Calculated properties

| crystal | system | theory | remark | Cu 2p3/2 binding energy (referenced to the Fermi level, calibrated to one measured line) [eV] | Cu 2p3/2 core-level shift with respect to the substrate line [eV] |
|---|---|---|---|---|---|
| adsorbate-free Cu (111) facet | surface Cu atom (bonded to 9 Cu, and to N of the adsorbate; 0.2 Å above the adsorbate-free surface's top heavy atom) beside intact adsorbed pyridine, adsorbed at an areal density of 1.14/nm² | PBEsol ΔSCF on r2SCAN+rVV10 geometries | its lab check passed, but had no case like this | 932.55 | -0.26 |